{"compound": "MnCoB2", "space_group": "P2_1/m, monoclinic", "method": "SevenNet-l3i5 (machine-learned potential)", "bulk modulus [GPa]": 265}